Calculated properties

formula  symmetry  case  theory  remark  formation energy E_f [eV]
Zr3TaC2N2  R-3m  neutral Ta vacancy, 32-atom cell, from the pure elements  r2SCAN-L  doubtful: it includes the strain energy of another functional's geometry  5.47